Calculated properties

Compound & Symmetry & Method & Result \\
\hline
Li2CaThS4 & P2/m, No. 10 & r2SCAN & hole effective mass at 18° from the normal to the bc plane 0.67 m_e; b-axis hole effective mass 3.2 m_e; hole effective mass at 18 degrees from the crystallographic c direction 3.5 m_e \\
Cu2ZnGeSe2S2 & Fmm2, No. 42 & r2SCAN & a-axis hole effective mass 0.25 m_e; m_h* (∥ c) 0.87 m_e; b-axis hole effective mass 2.9 m_e \\
C8H10CoN4O6S2 & P-1 & r2SCAN+rVV10 & hole effective mass at 11 degrees from the crystallographic c direction 3.6 m_e; m_h at 26° to [100] 12 m_e; m_h* (15° from b*) 14 m_e \\
Tl2CuUBr8 & P2/m, No. 10 & r2SCAN+U & b-axis hole effective mass 2.2 m_e; m_h* at 2° from [101] 20 m_e \\
C12H12CuN2O8 & P-1, No. 2 & r2SCAN+rVV10 & m_h* at 14° from [110] 46 m_e \\
USeCl & P-1, No. 2 & r2SCAN+rVV10 & m_h* at 14° from [101] 3.0 m_e; m_h at 21° to [100] 7.8 m_e; m_h* (6° from b*) 13 m_e \\
Li3Ag3ZnF8 & R-3m, No. 166 & r2SCAN & hole eff. mass (ab plane) 10 m_e; m_h* (∥ c) 3.3 m_e \\
SrMg3(CO3)4 & R32 & r2SCAN & hole eff. mass (ab plane) 18 m_e \\
Sr3Fe2CmO8 & Amm2 & r2SCAN+U & b-axis hole effective mass 2.8 m_e; a-axis hole effective mass 3.2 m_e \\
C36H26S4 & P-1 & r2SCAN+rVV10 & m_h at 6° to [100] 1.6 m_e; hole effective mass at 6 degrees from the crystallographic c direction 14 m_e; m_h* (6° from b*) 21 m_e \\
C3H6NNaO4 & P21/c, No. 14 & r2SCAN+rVV10 & m_h* (∥ c) 2.5 m_e; b-axis hole effective mass 11 m_e \\
Mn7Sb10O18Br8 & P-1, No. 2 & r2SCAN+U+rVV10 & m_h* at 17° from [011] 20 m_e; m_h* at 17° from [01−1] 37 m_e \\
C18H20N4NiO6 & P-1 & r2SCAN+rVV10 & m_h* along [110] 1.1 m_e; hole effective mass at 12 degrees from the direction perpendicular to the ab plane 15 m_e \\
Pb4TiO6 & Cc, No. 9 & r2SCAN & m_h* at 5° from [101] 1.5 m_e; b-axis hole effective mass 3.4 m_e; m_h* at 17° from [10−1] 5.3 m_e \\
HCl & Cmc21 & r2SCAN+rVV10 & a-axis hole effective mass 0.86 m_e; b-axis hole effective mass 4.2 m_e; m_h* (∥ c) 5.3 m_e \\
YRhO3 & Pnma, No. 62 & r2SCAN & b-axis hole effective mass 1.7 m_e; a-axis hole effective mass 2.9 m_e; m_h* (∥ c) 3.9 m_e \\